Computed values

Compound; Space group; Case; Method; Remark; net spin magnetisation per cell [μB]; Largest local magnetic moment (spin contribution) [μB]
orthorhombic Cl₅Cs₂IrO; Cmcm, #63; N substitutional on O, 1 of 4 replaced; PBEsol; doubtful: the moment doesn't fit the electron count, so bands are partly filled on this k-mesh; 6.873; 0.776
diamond-cubic Ge; Fd3̄m, #227; substitutional Mo dopant, 1 of 54 replaced; LDA; -; 1.965; 1.439
rhombohedral BiBr₆InTl₂; R3, #146; Cd substitutional on Tl (site 2 of 2), 1 of 8 replaced; r²SCAN; -; 1; 0.438
trigonal Ge₃Si₅Sn₄; P3m1, #156; As substitutional on Si (site 5 of 5), 1 of 15 replaced; r²SCAN+rVV10; doubtful; 0.319; 0.027